{"compound": "SnCd6S3Te4", "space_group": "No. 44", "method": "PET-MAD-S 1.6 (machine-learned potential)", "formation energy per atom [eV per atom]": -0.50}